Crystal, Symmetry, Functional, Formation energy [eV/atom]
Ni3CuAl3Si, R3, r2SCAN meta-GGA, -0.49
K8Na7RuC16, Pm, r2SCAN0, 0.19
Mg7Hg8TcSe8S8, R3m, r2SCAN meta-GGA, -0.76
MgIr2O4, Fd-3m, r2SCAN meta-GGA, -1.20
ordered GeSe0.75S0.25, Pmn21, r2SCAN meta-GGA, -0.16
TaSi2N4, P63/mmc, r2SCAN meta-GGA, -1.19
YMgAu2Sn2, P-4m2, r2SCAN meta-GGA, -0.68
LiBi4S7, P-3m1, r2SCAN+rVV10, -0.48
Ca2Bi12Se21, R-3, r2SCAN+rVV10, -0.59
Ta4SiS8, P63/mmc, r2SCAN meta-GGA, -1.07
Y5SiTe4, I4/m, r2SCAN+rVV10, -1.51
SmIrSe3, Pnma, r2SCAN meta-GGA, -1.25